{"compound": "NbSnS₄", "space_group": "C2/m", "method": "LDA", "density of states within about 0.2 eV of the Fermi energy [states/eV per atom]": 0.405}